With HSE06 with spin–orbit coupling, we obtain for holes in tetragonal KHF<sub>2</sub> (remark: The holes are so heavy that they may hop rather than move in bands, which the calculation assumes) a largest ratio of power factor to scattering time at 300 K of 39 ×10¹⁰ W/(m K² s), a largest ratio of power factor to scattering time at 600 K of 39 ×10¹⁰ W/(m K² s) and a largest ratio of power factor to scattering time at 900 K of 33 ×10¹⁰ W/(m K² s). Calculations on holes in Ba<sub>2</sub>Si (#62) with r²SCAN with spin–orbit coupling (remark: The undoped crystal's own electrons and holes change the coefficient by 10 μV/K or more up to 10¹⁸ per cm³ at 300 K, up to 10¹⁹ at 600 K and up to 10²⁰ at 900 K, and the second set's often at heavier doping and lower temperature too. Those values, of which some even have their sign reversed, hang on the gap, and on giving electrons and holes the same relaxation time. r2SCAN usually makes a gap too narrow. HSE06 gives these bands a gap of 0.32 eV) yield a largest ratio of power factor to scattering time at 300 K of 9.6 ×10¹⁰ W/(m K² s), a largest ratio of power factor to scattering time at 600 K of 23 ×10¹⁰ W/(m K² s) and a largest ratio of power factor to scattering time at 900 K of 34 ×10¹⁰ W/(m K² s).